Computed values

Task: estimate the DFT-LDA result for B2NP in R3m, #160.
Answer: a-axis length 2.876 angstrom and lattice parameter c 14.34 angstrom

Task: estimate the GGA-PBE result for InGaAlSb3 in P3m1.
Answer: a-axis length 4.499 angstrom, lattice parameter c 11.03 angstrom, density ρ 4.955 g cm⁻³, mean nearest-neighbour distance 2.720 angstrom and min. internuclear distance 2.687 angstrom

Task: estimate the r²SCAN result for substitutional Zn on the Al site in ThRhAl in P-62m, #189 (with 16.7% zinc).
Answer: a-axis length 7.161 angstrom, lattice parameter c 4.153 angstrom, average distance from the dopant site to its 6 nearest neighbors 2.815 angstrom and ΔV/V (per-atom volumes) -0.313 %

Task: estimate the GGA-PBEsol result for MoRu2Al in Fm-3m, #225.
Answer: a-axis length 6.057 angstrom, density ρ 9.714 g cm⁻³, mean nearest-neighbour distance 2.623 angstrom and min. internuclear distance 2.623 angstrom

Q: What does DFT-LDA give for LaMn2Ge in R-3m, #166?
A: The a-axis length is 4.091 angstrom, the lattice parameter c is 15.06 angstrom, the density ρ is 7.334 g cm⁻³, the mean nearest-neighbour distance is 2.436 angstrom and the mean interatomic distance between manganese and its 7 nearest neighbouring atoms is 2.411 angstrom.

Task: estimate the rev-vdW-DF2 result for PtSSe in P3m1, #156.
Answer: a-axis length 3.685 angstrom and lattice parameter c 4.908 angstrom

Q: What does GGA-PBE give for substitutional As on the Se site (next to 1 Mg and 3 Y) in Y4MgZnSe8 in I-4m2, #119 (1 of 16 replaced)?
A: The a-axis length is 8.186 angstrom, the lattice parameter c is 11.67 angstrom, the average distance from the dopant site to its 4 nearest neighbors is 2.801 angstrom and the ΔV/V (per-atom volumes) is 0.056 %.

As measured, NiAl (Pm-3m) has a = 2.91 Å (β, ordered bcc).
Task: estimate the GGA-PBE result for B2 NiAl in Pm-3m.
Answer: a-axis length 2.893 angstrom

Q: What does GGA-PBEsol give for Ga3PAsSb in P3m1, #156?
A: The a-axis length is 4.058 angstrom, the lattice parameter c is 9.964 angstrom, the density ρ is 5.104 g cm⁻³, the mean nearest-neighbour distance is 2.438 angstrom and the min. internuclear distance is 2.346 angstrom.

Q: What does r²SCAN+D3(BJ) give for substitutional Al on the Sn site in SnPtS2Se2 in P3m1, #156 (1 of 4 replaced)?
A: The a-axis length is 3.672 angstrom, the lattice parameter c is 10.95 angstrom, the average distance from the dopant site to its 6 nearest neighbors is 2.511 angstrom and the ΔV/V (per-atom volumes) is -5.168 %.

Task: estimate the GGA-PBE result for substitutional Ge on the Ni site in FePtPdNi in Pmmm, #47 (with 25% germanium).
Answer: a-axis length 3.622 angstrom, length of lattice vector b 3.905 angstrom, lattice parameter c 3.933 angstrom, average distance from the dopant site to its 12 nearest neighbors 2.734 angstrom and ΔV/V (per-atom volumes) 1.835 %

Q: What does GGA-PBEsol give for TiNbCN in R3m, #160?
A: The a-axis length is 3.061 angstrom, the lattice parameter c is 15.10 angstrom, the density ρ is 6.783 g cm⁻³, the mean nearest-neighbour distance is 2.146 angstrom and the min. internuclear distance is 2.118 angstrom.